{"compound": "Ag2Al2S3Te", "space_group": "C2", "method": "SCAN", "electron effective mass m* [m₀]": 0.22}
{"compound": "C8H8OS2", "space_group": "P-1", "system": "+1.5% biaxial strain in the (001) plane, other dimensions held", "method": "r2SCAN+D3(BJ)-ATM", "electron effective mass m* [m₀]": 5.27}
{"compound": "AgAlTiSe4", "space_group": "I-4", "method": "SCAN", "electron effective mass m* [m₀]": 1.01}
{"compound": "Mg4Se2I3Br", "space_group": "Cm", "method": "PBEsol+D3", "remark": "doubtful", "electron effective mass m* [m₀]": 0.36}
{"compound": "hawleyite (cadmium sulfide)", "system": "+2% [110] uniaxial strain", "method": "r2SCAN", "electron effective mass m* [m₀]": 0.15, "expt.": "unstrained CdS (hexagonal, P63mc): electron mass = 0.21 m_e"}
{"compound": "CsScH2P2O8", "space_group": "P21/c", "system": "+3% [100] uniaxial strain", "method": "r2SCAN", "remark": "doubtful", "electron effective mass m* [m₀]": 5.54}
{"compound": "CsAuSe2", "space_group": "P4/mbm", "system": "at 2 GPa", "method": "TASK", "electron effective mass m* [m₀]": 0.62}
{"compound": "Hf2SnS2Se4", "space_group": "P3m1", "system": "P = 1 GPa", "method": "OFR2", "electron effective mass m* [m₀]": 0.44}
{"compound": "ilmenite CdSnO3", "space_group": "R-3", "system": "-2.4% uniaxial strain along [1-100]", "method": "HSE06", "electron effective mass m* [m₀]": 0.23}
{"compound": "fcc Rn", "method": "rVV10", "electron effective mass m* [m₀]": 0.26}
{"compound": "Li2MgCl4", "space_group": "Cmmm", "method": "r2SCAN", "electron effective mass m* [m₀]": 0.41}
{"compound": "Mg2Hg2ZnSe5", "space_group": "R3m", "method": "r2SCAN", "electron effective mass m* [m₀]": 0.07}